Relaxed structures from a DFT study of a Ge dangling bond (backed by three Ge) near the interface of GeO2 on Ge(001)

They can include metastable forms and reference structures, such as a clean host or a free molecule. Learned potentials proposed many of the starting structures, and made any amorphous part.

A reaction's end (Ge124H8NO63, net moment 1 μB), relaxed in r2SCAN:
196
Lattice="11.3532 0 0 0 11.3532 0 0.4811 -0.3806 28.5721" pbc="T T T"
O 4.99 4.818 0.114
H 4.328 9.293 0.054
O 5.773 0.558 0.562
O 3.137 2.82 0.827
O 8.563 8.226 0.786
H 11.131 5.421 1.024
Ge 7.187 1.358 1.301
Ge 2.013 7.43 1.276
Ge 9.747 9.469 1.313
Ge 1.952 1.64 1.452
Ge 4.259 4.019 1.516
Ge 10.163 4.352 1.524
Ge 3.844 9.166 1.48
Ge 7.436 7.108 1.653
Ge 8.581 11.184 2.644
Ge 2.923 5.63 2.744
Ge 0.178 8.389 2.654
Ge 3.036 11.171 2.711
Ge 0.158 2.744 2.756
Ge 5.896 2.777 2.826
Ge 5.716 8.35 2.85
Ge 8.724 5.59 3.021
Ge 10.047 1.258 4.085
Ge 1.503 9.872 4.148
Ge 4.472 1.249 4.16
Ge 1.531 4.194 4.191
Ge 7.167 9.855 4.167
Ge 7.239 4.163 4.309
Ge 4.376 6.904 4.271
Ge 10.198 7.04 4.264
Ge 3.001 2.721 5.53
Ge 8.687 2.686 5.597
Ge 2.942 8.417 5.578
Ge 8.658 8.454 5.565
Ge 11.444 11.251 5.586
Ge 5.793 5.541 5.706
Ge 0.182 5.579 5.684
Ge 5.836 11.248 5.659
Ge 1.547 1.33 6.965
Ge 10.08 4.134 7.028
Ge 7.25 7.024 7.006
Ge 4.38 9.817 7.016
Ge 10.046 9.843 7.042
Ge 7.266 1.306 7.056
Ge 4.376 4.098 7.062
Ge 1.588 7.001 7.072
Ge 2.955 -0.094 8.393
Ge 0.159 2.731 8.437
Ge 8.647 5.579 8.406
Ge 5.82 8.416 8.44
Ge 11.477 8.409 8.444
Ge 8.66 -0.1 8.492
Ge 5.825 2.707 8.459
Ge 2.991 5.561 8.48
Ge 4.367 1.298 9.844
Ge 7.242 4.17 9.833
Ge 1.566 9.834 9.829
Ge 10.106 1.321 9.884
Ge 1.554 4.141 9.888
Ge 4.43 6.985 9.879
Ge 10.05 6.98 9.855
Ge 7.216 9.836 9.891
Ge 8.681 2.79 11.247
Ge 5.752 -0.11 11.281
Ge 11.531 -0.125 11.274
Ge 2.987 2.717 11.299
Ge 5.828 5.541 11.288
Ge 11.469 5.57 11.275
Ge 2.995 8.436 11.254
Ge 8.642 8.4 11.289
Ge 7.173 1.404 12.578
Ge 1.557 7.015 12.635
Ge 1.603 1.256 12.723
Ge 4.389 4.153 12.729
Ge 10.084 4.164 12.74
Ge 7.221 6.965 12.703
Ge 10.106 9.816 12.678
Ge 4.359 9.835 12.76
Ge 8.598 -0.033 13.882
Ge 5.818 2.737 14.148
Ge 11.538 2.681 14.087
Ge 2.932 5.603 14.076
Ge 5.756 8.349 14.116
Ge 11.564 8.401 14.129
Ge 8.675 5.625 14.15
Ge 2.974 -0.118 14.275
Ge 7.3 9.82 15.277
Ge 10.022 1.253 15.378
Ge 1.595 4.122 15.492
Ge 7.226 4.215 15.537
Ge 4.23 7.035 15.599
Ge 10.173 6.978 15.575
Ge 4.503 1.258 15.661
Ge 1.532 9.79 15.739
Ge 9.151 8.957 16.578
Ge 8.885 2.911 16.748
Ge 10.865 10.79 16.744
Ge 3.301 3.045 16.921
Ge 11.329 5.265 16.904
Ge 5.612 5.51 16.874
Ge 6.008 11.056 16.869
O 10.031 4.127 17.278
Ge 2.924 8.396 17.288
O 4.523 4.228 17.481
H 6.968 0.494 17.757
O 6.23 6.529 18.195
O 8.374 8.86 18.183
O 8.307 2.254 18.297
H 0.549 5.574 18.266
O 10.791 0.188 18.372
H 6.08 2.434 18.389
O 2.52 2.533 18.434
Ge 4.689 9.69 18.42
O 2.061 7.386 18.547
H 4.826 1.464 18.783
N 5.461 2.176 19.159
O 10.638 7.491 19.297
O 3.947 11.057 19.29
O 1.102 9.7 19.608
O 7.08 4.312 19.733
Ge 9.179 8.419 19.669
O 5.503 8.772 19.702
Ge 8.343 3.089 19.836
Ge 6.332 7.23 19.808
Ge 0.926 7.967 19.767
Ge 11.108 10.783 19.91
Ge 2.745 3.029 20.104
O 9.91 3.787 20.064
O 3.921 4.311 20.232
O 7.954 7.487 20.463
O 9.739 9.851 20.52
O 1.307 3.823 20.665
Ge 5.595 4.427 20.703
Ge 4.012 0.196 20.965
O 11.631 0.665 20.993
O 5.642 6.165 21.023
O 3.031 1.623 21.097
O 8.036 1.915 21.092
Ge 11.072 3.84 21.356
O 1.19 7.561 21.446
O 5.659 0.475 21.495
O 3.437 10.234 21.945
Ge 6.577 1.852 22.058
O 5.839 3.438 22.122
O 10.839 5.382 22.101
O 10.727 2.681 22.608
O 5.644 8.434 22.587
Ge 11.305 1.038 22.672
Ge 11.731 6.71 22.761
O 10.122 -0.083 23.234
Ge 4.387 9.509 23.219
O 10.4 7.551 23.582
O 1.348 0.965 23.721
O 7.01 1.518 23.708
O 3.419 2.875 23.65
O 7.666 6.407 23.679
Ge 6.075 7.164 23.745
O 4.631 6.128 23.938
O 1.662 6.254 23.865
H 3.917 3.604 24.039
O 3.19 8.621 24.133
O 4.995 10.813 24.219
Ge 3.149 6.923 24.535
Ge 6.556 0.107 24.624
Ge 2.114 2.258 24.62
Ge 9.199 6.714 24.581
O 7.91 10.346 24.584
Ge 9.513 -0.301 24.869
O 0.974 3.553 24.88
O 10.015 5.241 25.079
O 5.992 8.203 25.169
O 10.421 9.757 25.589
H 9.496 0.975 25.683
Ge 11.207 4.313 25.967
O 8.7 7.602 26.018
O 2.794 1.569 26.076
O 6.436 0.682 26.278
O 3.058 6.658 26.265
O 1.662 10.237 26.439
Ge 7.061 8 26.518
O 10.354 3.004 26.777
O 0.459 7.745 26.899
Ge 11.515 9.46 26.887
Ge 2.644 0.164 27.082
O 0.803 5.114 27.213
O 6.358 6.608 27.3
Ge 1.714 6.62 27.416
O 4.184 10.769 27.447
O 6.888 9.451 27.481
Ge 5.926 10.939 27.528
O 8.1 4.352 27.647
Ge 9.338 3.223 28.202
Ge 6.929 5.407 28.441
O 10.816 9.919 28.431
O 1.766 0.62 28.527
O 8.589 1.65 28.513

A reaction's end (Ge124H8NO63, net moment 1 μB), relaxed in r2SCAN:
196
Lattice="11.3532 0 0 0 11.3532 0 0.4811 -0.3806 28.5721" pbc="T T T"
O 4.979 4.807 0.096
H 4.306 9.258 0.051
O 5.75 0.592 0.574
O 3.135 2.802 0.811
O 8.548 8.193 0.782
H 11.117 5.406 1.019
Ge 7.189 1.353 1.307
Ge 2 7.412 1.303
Ge 9.73 9.438 1.309
Ge 1.943 1.622 1.425
Ge 4.255 4.002 1.5
Ge 10.155 4.336 1.53
Ge 3.833 9.139 1.481
Ge 7.424 7.077 1.659
Ge 8.569 11.155 2.635
Ge 0.151 2.716 2.744
Ge 2.916 5.601 2.742
Ge 0.162 8.37 2.66
Ge 3.023 11.15 2.695
Ge 5.89 2.767 2.824
Ge 5.704 8.322 2.85
Ge 8.715 5.566 3.028
Ge 4.463 1.226 4.144
Ge 10.038 1.223 4.072
Ge 1.493 9.852 4.143
Ge 1.524 4.161 4.183
Ge 7.159 9.826 4.161
Ge 7.232 4.139 4.315
Ge 4.367 6.873 4.269
Ge 10.19 7.015 4.264
Ge 2.993 2.689 5.522
Ge 8.677 2.645 5.586
Ge 2.929 8.386 5.569
Ge 8.648 8.423 5.561
Ge 5.824 11.221 5.646
Ge 11.433 11.223 5.581
Ge 0.173 5.547 5.673
Ge 5.78 5.511 5.707
Ge 1.543 1.295 6.956
Ge 10.08 4.087 7.006
Ge 7.245 6.988 6.999
Ge 4.375 9.782 6.999
Ge 10.036 9.81 7.035
Ge 7.248 1.276 7.051
Ge 4.362 4.064 7.06
Ge 1.575 6.967 7.065
Ge 0.165 2.701 8.426
Ge 8.634 5.514 8.376
Ge 5.813 8.381 8.424
Ge 11.463 8.37 8.438
Ge 2.95 11.217 8.377
Ge 5.799 2.667 8.464
Ge 2.974 5.524 8.476
Ge 8.646 11.221 8.479
Ge 7.226 4.13 9.827
Ge 10.038 6.9 9.815
Ge 1.567 9.794 9.813
Ge 4.339 1.252 9.853
Ge 10.101 1.293 9.853
Ge 1.559 4.095 9.902
Ge 4.422 6.949 9.859
Ge 7.202 9.802 9.875
Ge 11.534 -0.144 11.233
Ge 8.667 2.738 11.228
Ge 8.617 8.312 11.221
Ge 2.999 8.396 11.241
Ge 2.98 2.667 11.344
Ge 5.806 5.505 11.277
Ge 11.46 5.52 11.267
Ge 5.733 11.202 11.279
Ge 10.128 9.709 12.535
Ge 7.187 1.333 12.574
Ge 1.584 6.947 12.607
Ge 10.036 4.134 12.721
Ge 7.161 6.962 12.688
Ge 1.545 1.221 12.765
Ge 4.439 4.089 12.762
Ge 4.335 9.806 12.769
Ge 8.588 11.111 13.739
Ge 0.25 8.404 14.029
Ge 11.428 2.65 14.132
Ge 2.919 5.511 14.072
Ge 8.618 5.609 14.093
Ge 5.92 2.691 14.208
Ge 5.712 8.328 14.157
Ge 2.973 -0.136 14.297
Ge 9.934 1.044 15.276
Ge 7.278 9.803 15.316
Ge 10.166 6.997 15.378
Ge 1.55 4.059 15.507
Ge 7.329 4.205 15.63
Ge 4.191 6.955 15.612
Ge 4.527 1.248 15.676
Ge 1.527 9.732 15.74
H 8.657 1.47 16.049
Ge 9.14 8.861 16.54
Ge 10.83 10.685 16.718
Ge 11.506 5.575 16.792
Ge 3.302 3.004 16.924
Ge 5.6 5.438 16.887
Ge 6 11.074 16.949
Ge 9.345 3.439 16.984
Ge 2.908 8.334 17.336
O 4.447 4.235 17.53
O 10.271 4.732 17.773
H 1.042 6.283 17.783
H 7.671 1.125 18.083
O 6.263 6.468 18.176
O 8.44 8.579 18.152
O 10.711 0.124 18.318
N 6.831 0.604 18.313
O 2.486 2.422 18.385
O 8.808 2.515 18.409
Ge 4.655 9.654 18.389
O 2.217 7.486 18.821
H 7.037 -0.001 19.101
O 3.879 11.003 19.243
O 10.743 7.419 19.499
O 6.704 3.955 19.552
Ge 9.209 8.275 19.688
O 5.539 8.764 19.662
O 1.036 9.768 19.725
Ge 6.321 7.199 19.767
Ge 8.24 3.167 19.92
Ge 10.972 10.783 19.894
Ge 0.989 8.039 19.956
Ge 2.535 2.915 20.058
O 3.761 4.136 20.305
O 1.001 3.666 20.398
O 9.47 4.235 20.517
O 7.934 7.385 20.472
O 9.611 9.81 20.455
Ge 5.43 4.397 20.701
Ge 3.925 0.179 20.893
O 11.368 0.748 20.93
O 5.55 6.125 20.934
O 2.807 1.506 21.053
O 7.977 1.887 21.081
O 5.552 0.635 21.349
Ge 10.946 3.93 21.396
O 1.292 7.704 21.643
O 3.477 10.18 21.896
Ge 6.529 1.881 22.073
O 5.831 3.49 22.148
O 11.084 5.419 22.229
Ge 11.193 1.077 22.636
O 10.662 2.735 22.633
O 5.699 8.406 22.609
Ge 0.494 6.787 22.914
O 10.031 -0.049 23.235
Ge 4.425 9.496 23.185
O 3.371 2.802 23.573
O 1.258 0.941 23.656
O 6.987 1.511 23.702
O 10.465 7.581 23.688
O 7.731 6.444 23.759
Ge 6.143 7.2 23.829
H 3.889 3.511 23.974
O 4.709 6.16 24.047
O 1.742 6.293 24.036
O 5.022 10.84 24.132
O 3.259 8.648 24.169
Ge 6.559 0.103 24.637
Ge 2.076 2.193 24.567
O 7.918 10.352 24.643
Ge 9.259 6.737 24.671
Ge 3.241 6.972 24.655
Ge 9.521 -0.288 24.898
O 0.983 3.514 24.882
O 10.051 5.249 25.152
O 6.058 8.275 25.222
O 10.477 9.778 25.566
H 9.52 0.978 25.729
O 2.788 1.466 25.988
Ge 11.256 4.294 25.993
O 8.754 7.635 26.101
O 6.409 0.681 26.285
O 3.137 6.762 26.389
O 1.703 10.128 26.492
Ge 7.108 8.026 26.584
O 10.386 2.995 26.802
O 11.786 7.692 26.916
Ge 11.513 9.414 26.895
Ge 2.645 0.114 27.065
O 0.906 5.074 27.208
O 6.386 6.608 27.3
Ge 1.731 6.62 27.459
O 4.192 10.746 27.452
O 8.093 4.327 27.64
O 6.92 9.47 27.554
Ge 5.928 10.941 27.551
Ge 9.338 3.21 28.206
Ge 6.928 5.385 28.438
O 10.792 9.888 28.422
O 1.76 0.629 28.485
O 8.595 1.632 28.513

A reaction's end (Ge124H8NO63, net moment 1 μB), relaxed in r2SCAN:
196
Lattice="11.3532 0 0 0 11.3532 0 0.4811 -0.3806 28.5721" pbc="T T T"
O 5.044 4.79 0.115
H 4.344 9.289 0.064
O 5.766 0.618 0.562
O 3.169 2.834 0.819
O 8.587 8.236 0.794
H 11.149 5.431 1.015
Ge 7.199 1.38 1.313
Ge 2.033 7.446 1.317
Ge 9.763 9.485 1.325
Ge 1.979 1.657 1.44
Ge 4.29 4.025 1.523
Ge 10.192 4.366 1.546
Ge 3.873 9.175 1.495
Ge 7.469 7.119 1.675
Ge 0.201 8.414 2.675
Ge 3.066 11.189 2.706
Ge 8.603 11.202 2.651
Ge 0.197 2.756 2.762
Ge 5.923 2.795 2.849
Ge 2.962 5.639 2.755
Ge 5.75 8.364 2.862
Ge 8.761 5.606 3.041
Ge 10.085 1.27 4.088
Ge 4.504 1.257 4.17
Ge 1.573 4.201 4.201
Ge 1.542 9.895 4.155
Ge 7.204 9.866 4.18
Ge 7.28 4.176 4.324
Ge 4.42 6.913 4.279
Ge 10.237 7.055 4.282
Ge 3.045 2.732 5.542
Ge 8.735 2.699 5.603
Ge 2.988 8.433 5.574
Ge 8.701 8.468 5.579
Ge 0.133 11.268 5.595
Ge 0.231 5.593 5.693
Ge 5.838 5.554 5.718
Ge 5.876 11.261 5.669
Ge 1.595 1.341 6.976
Ge 10.134 4.144 7.034
Ge 7.3 7.032 7.019
Ge 4.427 9.823 7.023
Ge 7.319 1.316 7.058
Ge 4.426 4.108 7.071
Ge 1.646 7.018 7.071
Ge 10.098 9.855 7.051
Ge 3.007 -0.087 8.4
Ge 0.216 2.745 8.447
Ge 8.708 5.59 8.414
Ge 0.188 8.421 8.444
Ge 5.873 8.426 8.448
Ge 8.713 -0.088 8.496
Ge 5.883 2.715 8.461
Ge 3.045 5.578 8.48
Ge 4.433 1.301 9.844
Ge 7.304 4.176 9.835
Ge 1.623 9.842 9.842
Ge 10.169 1.326 9.886
Ge 1.619 4.159 9.892
Ge 4.486 6.992 9.887
Ge 10.125 6.988 9.852
Ge 7.276 9.842 9.895
Ge 8.745 2.792 11.246
Ge 0.241 -0.111 11.289
Ge 5.807 -0.114 11.287
Ge 3.062 2.728 11.289
Ge 5.897 5.55 11.287
Ge 11.539 5.582 11.281
Ge 3.059 8.447 11.267
Ge 8.721 8.412 11.278
Ge 7.246 1.391 12.573
Ge 1.629 7.021 12.646
Ge 1.694 1.268 12.719
Ge 4.473 4.149 12.729
Ge 10.153 4.163 12.734
Ge 7.301 6.982 12.681
Ge 10.17 9.823 12.692
Ge 4.426 9.837 12.786
Ge 8.662 -0.024 13.909
Ge 0.271 2.687 14.072
Ge 5.918 2.726 14.146
Ge 3.032 5.61 14.067
Ge 8.726 5.62 14.124
Ge 5.835 8.334 14.115
Ge 0.29 8.425 14.136
Ge 3.026 -0.131 14.306
Ge 7.367 9.816 15.306
Ge 10.129 1.25 15.382
Ge 1.68 4.134 15.465
Ge 7.317 4.2 15.547
Ge 10.233 6.964 15.525
Ge 4.301 7.041 15.612
Ge 4.581 1.286 15.671
Ge 1.636 9.727 15.809
Ge 9.228 8.919 16.579
Ge 9.04 2.953 16.745
Ge 10.942 10.75 16.731
Ge 5.663 5.463 16.85
Ge 3.371 3.053 16.908
Ge 11.425 5.301 16.862
Ge 5.852 10.867 16.87
O 10.203 4.111 17.37
Ge 2.699 8.022 17.391
O 4.525 4.263 17.541
H 0.682 5.758 18.169
O 6.437 6.403 18.16
O 8.477 8.809 18.216
H 7.614 0.837 18.304
O 8.492 2.25 18.31
Ge 4.438 9.476 18.33
N 6.988 0.017 18.435
O 10.693 0.108 18.37
O 2.549 2.423 18.351
H 7.569 10.543 18.612
O 2.161 7.27 19.049
O 3.936 10.984 19.169
H 6.428 0.191 19.275
O 6.688 3.882 19.53
O 10.67 7.405 19.548
O 5.517 8.727 19.566
Ge 6.317 7.18 19.724
Ge 9.19 8.325 19.746
O 1.024 9.697 19.705
Ge 8.232 3.087 19.827
Ge 11.001 10.756 19.931
Ge 2.557 2.889 20.03
Ge 0.93 7.974 20.046
O 3.773 4.104 20.317
O 9.561 4.104 20.267
O 1.03 3.639 20.374
O 7.897 7.429 20.478
O 9.629 9.829 20.553
Ge 5.441 4.373 20.685
Ge 3.918 0.142 20.827
O 5.556 6.1 20.891
O 11.414 0.714 20.97
O 2.806 1.465 21.013
O 5.568 0.693 21.147
O 7.996 1.866 21.06
Ge 10.949 3.904 21.321
O 1.142 7.81 21.772
O 3.502 10.139 21.828
Ge 6.532 1.865 22.035
O 5.854 3.479 22.14
O 11.025 5.443 22.079
O 10.644 2.752 22.591
O 5.668 8.345 22.602
Ge 11.179 1.091 22.657
Ge 0.387 6.752 22.939
Ge 4.396 9.447 23.153
O 9.993 0.001 23.271
O 3.354 2.811 23.554
O 1.242 0.96 23.675
O 6.96 1.452 23.654
O 10.347 7.523 23.697
O 7.647 6.358 23.803
Ge 6.077 7.146 23.844
H 3.876 3.526 23.938
O 4.627 6.124 24.033
O 1.649 6.256 24.053
O 3.204 8.62 24.121
O 5.004 10.818 24.051
Ge 6.533 0.059 24.613
Ge 2.074 2.21 24.574
Ge 3.161 6.949 24.634
O 7.895 10.316 24.636
Ge 9.177 6.679 24.704
Ge 9.489 -0.304 24.924
O 0.972 3.523 24.884
O 10.03 5.212 25.14
O 5.999 8.243 25.222
O 10.458 9.76 25.567
H 9.45 0.937 25.791
O 2.803 1.495 25.991
Ge 11.251 4.295 26.007
O 8.695 7.605 26.117
O 6.369 0.673 26.243
O 3.104 6.777 26.371
O 1.678 10.187 26.475
Ge 7.052 8.023 26.59
O 10.402 2.993 26.826
O 11.787 7.723 26.942
Ge 11.509 9.442 26.902
Ge 2.639 0.149 27.076
O 0.89 5.099 27.213
O 6.344 6.624 27.348
Ge 1.725 6.64 27.478
O 6.904 9.49 27.526
O 4.18 10.763 27.456
Ge 5.916 10.963 27.548
O 8.151 4.393 27.648
Ge 9.36 3.24 28.229
O 10.802 9.937 28.427
O 1.776 0.669 28.504
O 8.582 1.676 28.513
Ge 6.961 5.413 28.465

A reaction's end (Ge124H8NO63, net moment 1 μB), relaxed in r2SCAN:
196
Lattice="11.3532 0 0 0 11.3532 0 0.4811 -0.3806 28.5721" pbc="T T T"
O 5.042 4.791 0.113
H 4.343 9.288 0.063
O 5.765 0.62 0.563
O 3.167 2.835 0.819
O 8.584 8.237 0.794
H 11.148 5.432 1.015
Ge 7.198 1.382 1.314
Ge 2.031 7.447 1.316
Ge 9.761 9.486 1.323
Ge 1.977 1.659 1.44
Ge 4.289 4.026 1.522
Ge 10.191 4.367 1.545
Ge 3.871 9.175 1.494
Ge 7.467 7.119 1.674
Ge 0.199 8.416 2.673
Ge 3.065 11.19 2.705
Ge 8.602 11.203 2.65
Ge 0.196 2.758 2.762
Ge 5.923 2.796 2.848
Ge 2.961 5.64 2.755
Ge 5.749 8.364 2.861
Ge 8.76 5.607 3.04
Ge 10.085 1.27 4.088
Ge 4.504 1.258 4.169
Ge 1.573 4.202 4.2
Ge 1.541 9.895 4.154
Ge 7.203 9.866 4.179
Ge 7.279 4.176 4.324
Ge 4.419 6.913 4.279
Ge 10.236 7.056 4.28
Ge 3.044 2.733 5.542
Ge 8.735 2.7 5.602
Ge 2.987 8.434 5.574
Ge 8.7 8.469 5.579
Ge 0.133 11.27 5.594
Ge 0.231 5.594 5.692
Ge 5.838 5.556 5.718
Ge 5.876 11.262 5.668
Ge 1.595 1.342 6.975
Ge 10.134 4.145 7.034
Ge 7.3 7.033 7.018
Ge 4.426 9.824 7.022
Ge 10.098 9.855 7.05
Ge 7.319 1.317 7.057
Ge 4.426 4.109 7.071
Ge 1.645 7.019 7.07
Ge 3.007 -0.086 8.4
Ge 0.216 2.747 8.446
Ge 8.708 5.591 8.413
Ge 0.187 8.422 8.444
Ge 5.873 8.427 8.448
Ge 8.713 -0.087 8.496
Ge 5.883 2.716 8.46
Ge 3.045 5.579 8.48
Ge 4.433 1.302 9.844
Ge 7.304 4.177 9.834
Ge 1.623 9.843 9.842
Ge 10.169 1.327 9.886
Ge 1.619 4.16 9.891
Ge 4.486 6.994 9.886
Ge 10.125 6.989 9.852
Ge 7.277 9.843 9.895
Ge 8.745 2.793 11.245
Ge 0.241 -0.11 11.289
Ge 5.807 -0.113 11.287
Ge 3.062 2.73 11.289
Ge 5.897 5.551 11.286
Ge 11.539 5.583 11.281
Ge 3.059 8.448 11.266
Ge 8.721 8.413 11.277
Ge 7.246 1.392 12.572
Ge 1.629 7.022 12.646
Ge 1.694 1.269 12.719
Ge 4.473 4.15 12.728
Ge 10.153 4.164 12.734
Ge 7.301 6.983 12.681
Ge 10.17 9.825 12.692
Ge 4.426 9.838 12.786
Ge 8.662 -0.022 13.909
Ge 0.27 2.689 14.072
Ge 5.918 2.727 14.144
Ge 3.032 5.612 14.068
Ge 8.726 5.621 14.124
Ge 5.835 8.335 14.114
Ge 0.289 8.426 14.136
Ge 3.025 -0.129 14.306
Ge 7.367 9.818 15.305
Ge 10.129 1.252 15.382
Ge 1.68 4.136 15.465
Ge 7.316 4.201 15.546
Ge 10.232 6.966 15.525
Ge 4.301 7.043 15.612
Ge 4.581 1.289 15.67
Ge 1.635 9.729 15.809
Ge 9.227 8.921 16.579
Ge 9.04 2.955 16.746
Ge 10.941 10.752 16.731
Ge 5.663 5.465 16.849
Ge 3.371 3.055 16.907
Ge 11.425 5.303 16.862
Ge 5.851 10.869 16.869
O 10.202 4.113 17.37
Ge 2.698 8.025 17.391
O 4.522 4.267 17.542
H 0.681 5.762 18.168
O 6.441 6.401 18.16
O 8.476 8.81 18.216
H 7.613 0.838 18.304
O 8.491 2.252 18.311
O 2.55 2.422 18.35
Ge 4.437 9.478 18.329
N 6.987 0.02 18.434
O 10.69 0.11 18.369
H 7.567 10.545 18.613
O 2.16 7.276 19.05
O 3.938 10.986 19.169
H 6.425 0.194 19.274
O 6.684 3.88 19.53
O 10.67 7.41 19.548
O 5.517 8.727 19.563
Ge 6.317 7.18 19.723
Ge 9.189 8.327 19.747
O 1.022 9.704 19.708
Ge 8.229 3.089 19.828
Ge 10.997 10.76 19.932
Ge 2.554 2.889 20.029
Ge 0.93 7.981 20.047
O 3.769 4.104 20.32
O 9.557 4.107 20.267
O 1.027 3.639 20.369
O 7.896 7.43 20.477
O 9.625 9.832 20.553
Ge 5.438 4.374 20.685
Ge 3.917 0.144 20.827
O 5.553 6.101 20.888
O 11.405 0.721 20.969
O 2.8 1.463 21.011
O 5.565 0.698 21.149
O 7.995 1.869 21.063
Ge 10.948 3.908 21.318
O 1.141 7.817 21.773
O 3.502 10.14 21.828
Ge 6.53 1.868 22.037
O 5.853 3.482 22.141
O 11.028 5.449 22.072
O 10.645 2.76 22.592
O 5.666 8.345 22.603
Ge 11.173 1.096 22.657
Ge 0.387 6.756 22.939
Ge 4.395 9.448 23.154
O 9.984 0.01 23.271
O 3.35 2.807 23.552
O 1.234 0.96 23.677
O 6.957 1.455 23.656
O 10.344 7.524 23.695
O 7.646 6.359 23.805
Ge 6.075 7.148 23.845
H 3.871 3.525 23.932
O 4.625 6.126 24.034
O 1.647 6.259 24.053
O 3.203 8.623 24.122
O 5.003 10.82 24.052
Ge 6.531 0.061 24.614
Ge 2.071 2.209 24.574
Ge 3.159 6.952 24.635
O 7.894 10.318 24.638
Ge 9.175 6.68 24.704
Ge 9.487 -0.301 24.925
O 0.973 3.526 24.885
O 10.03 5.214 25.14
O 5.998 8.246 25.222
O 10.463 9.763 25.561
H 9.448 0.936 25.797
O 2.8 1.491 25.989
Ge 11.25 4.297 26.007
O 8.695 7.61 26.116
O 6.367 0.675 26.244
O 3.101 6.779 26.372
O 1.68 10.181 26.481
Ge 7.052 8.025 26.589
O 10.401 2.994 26.825
O 11.782 7.722 26.942
Ge 11.507 9.442 26.9
Ge 2.638 0.148 27.077
O 0.888 5.1 27.214
O 6.344 6.625 27.345
Ge 1.723 6.642 27.478
O 6.903 9.491 27.527
O 4.179 10.764 27.459
Ge 5.915 10.964 27.549
O 8.149 4.394 27.646
Ge 9.358 3.241 28.228
O 10.795 9.938 28.423
O 1.774 0.671 28.503
O 8.581 1.677 28.512
Ge 6.959 5.414 28.464
